Calculated properties

## interfacial O vacancy in the SiO₂/Si(001) model 3, z = 4.2 Å into a-SiO₂ (z = 0 at interface 1), bonding neighbors: 2 Si
r²SCAN results
remark: one site in one model; one charge is only metastable; the same calculation in HSE06 missed its lab check
thermodynamic charge-state transition energy (+2/+1) from the top of the silicon valence band: -0.95 eV
thermodynamic charge-state transition energy (+2/0) from the top of the silicon valence band: -1.97 eV
thermodynamic charge-state transition energy (+1/0) from the top of the silicon valence band: -2.99 eV